First-principles data

1. indium gallium zinc oxide (R3m), substitutional scandium on the gallium site, ordered model, neutral, 1e20 defects/cm³, 300 K, relaxation-time approximation: HSE06 (partly with r2SCAN force constants) + T-matrix and Boltzmann transport (remark: the same calculation in r2SCAN missed its lab check; the real, disordered material conducts heat much less well) phonon mean free path (MFP) at which cumulative κ reaches 50% of the total 150 nm